Calculated properties

compound, case, functional, remark, result
m-phase HfO2(010) film between TiN(001) contacts with 3.7 added oxygen atoms per square nanometer, Hf atom (bonded to 8 O at 2.14 to 2.28 Å; 3.1 Å into the monoclinic HfO2(010) from the electrode's outer plane) in a stack, r²SCAN, one small model of the interface, Bader partial charge q of hafnium (ground state) 2.75 e; screening charge (electrons gained) on the core-hole atom in bands within roughly 1 eV of EF 0.40
isolated P⁰–Mn⁰ atom pair, "zero of energy at infinitely separated atoms, lowest electronic state obtained", scalar-relativistic Hartree-Fock, not checked against measurements, two-body interaction energy at 0.5 Å separation 782.0 eV; two-body interaction energy at 0.6 Å separation 460.4 eV; two-body interaction energy at 0.7 Å separation 283.9 eV; two-body interaction energy at 0.8 Å separation 172.9 eV; two-body interaction energy at 0.9 Å separation 105.9 eV; two-body interaction energy at 1 Å separation 67.36 eV
"Si(100)-(2×1), with one H on each dimer atom", "F atom (bonded to Si of the surface; one of 2 alike) of reacted XeF2 (split into Xe (with no bond to the surface) and 2 × F (on Si)), coverage 0.85 per nm²", HSE06 ΔSCF on r2SCAN+rVV10 geometries, not checked against measurements; other products may be lower, F 1s XPS chemical shift referenced to the F atom bonded to Xe in the free XeF2 molecule -1.06 eV
SiH2I2 adsorbed on Si-terminated MnP-type RhSi(011) (axes b < a < c) precovered with 1.9 acac per nm², "1.58 nm² cell, acac: acetylacetonate", rev-vdW-DF2, an adsorbed state may be short-lived; it may split as it lands, smallest bond length between H of the adsorbate and Rh of the surface 1.89 Å; longest intra-adsorbate I-Si bond length 2.52 Å; longest intra-adsorbate Si-H bond length 1.55 Å
SiBr* + H* → HBr* + Si* on an Si-terminated NbSi2(10-12) slab, -, harmonic transition-state theory on r2SCAN+rVV10//rev-vdW-DF2, the same calculation in rev-vdW-DF2 missed its lab check on barriers; the saddle has no imaginary mode on a rigid slab, base-10 logarithm of the per-site forward rate constant in s⁻¹ at 200 °C and unit coverages -8.3; base-10 logarithm of the per-site forward rate constant in s⁻¹ at 300 °C and unit coverages -4.6; base-10 logarithm of the per-site forward rate constant in s⁻¹ at 400 °C and unit coverages -1.9; log10 of the backward rate constant in site⁻¹ s⁻¹ at 300 °C and unit coverages 9.9
"bare, unpassivated (0001) surface of the α polymorph of Al2O3", "Cl atom (bonded to Al of the surface) of reacted HCl (split into Cl (on Al) and H (on O)), at a coverage of 0.73/nm²", HSE06 ΔSCF on r2SCAN+rVV10 geometries, "its lab check passed, but had no case like this; other products may be lower", "Cl 2p3/2 core-level binding energy (CLBE, from the surface's pre-adsorption vacuum level, aligned to one measured peak) 203.62 eV"
reaction C2H4* → 2 CH2* on N-terminated ε-TaN(10-11), -, rev-vdW-DF2, this method missed its lab check, reaction barrier measured from the adsorbed reactant 1.58 eV; energy of the activated complex relative to the reactant in the gas phase -0.47 eV
near-interfacial H_i defect in an a-Al2O3/a-InGa3Zn2O8 stack, "0.6 Å inside a-InGa3Zn2O8 from interface 1, coordinated by 1 O (q = +1) or by 1 Ga and 1 Zn (q = -1)", HISS, "one site in one model; one charge is only metastable; the H stays a proton, with its electrons on the stack's own atoms; not converged with the cell's size; the same calculation in HSE06 missed its lab check", +1/0 trap level above the valence band edge of amorphous InGa3Zn2O8 6.01 eV